Simulation summary

2H-MoTe2 (P63/mmc) with 6.25% of the Te atoms replaced by N (1.6×10²¹ cm⁻³), charge-neutral periodic doped supercell of the layered bulk, at the pristine r2SCAN+rVV10 lattice parameters
functional: r²SCAN+rVV10
remark: not checked against measurements
mean linear strain ε_lin if the fixed-cell constraint were released: -0.651 %
(c − c₀)/c₀ expected on cell optimisation: 0.227 %
relative linear expansion perpendicular to c expected on cell optimization: -1.089 %
relative change in lattice parameter per unit dopant concentration: -4.01 Å^3
computed E_g(strained) − E_g(unstrained) for the dopant-induced lattice strain alone: 0.040 eV

Cd-substituted GaSb (F-43m, Ga-site dopant fraction 6.25%, dopant concentration 1.1×10²¹ cm⁻³), neutral dopant superlattice, r2SCAN+rVV10 cell parameters of the undoped host
functional: r2SCAN
mean linear strain ε_lin if the fixed-cell constraint were released: 0.303 %
relative change in lattice parameter per unit dopant concentration: 2.75 Å^3

O-substituted BAs (F-43m, As-site dopant fraction 3.12%, dopant concentration 1.1×10²¹ cm⁻³), periodic array of neutral dopants, at the undoped r2SCAN lattice, site symmetry mm2
functional: r2SCAN
remark: not checked against measurements; another form is close in energy, and other methods may prefer it
mean linear strain ε_lin if the fixed-cell constraint were released: -0.089 %
relative change in lattice parameter per unit dopant concentration: -0.78 Å^3
computed E_g(strained) − E_g(unstrained) for the dopant-induced lattice strain alone: -0.003 eV

Zn-substituted GaAlAs2 (P-4m2, 12.5% of the Ga sublattice, dopant concentration 1.4×10²¹ cm⁻³), periodically doped ordered alloy, neutral impurities, r2SCAN cell parameters from before doping
functional: r2SCAN
remark: not checked against measurements
mean linear strain ε_lin if the fixed-cell constraint were released: -0.043 %
(c − c₀)/c₀ expected on cell optimisation: -0.031 %
relative linear expansion perpendicular to c expected on cell optimization: -0.049 %
relative change in lattice parameter per unit dopant concentration: -0.32 Å^3
computed E_g(strained) − E_g(unstrained) for the dopant-induced lattice strain alone: 0.004 eV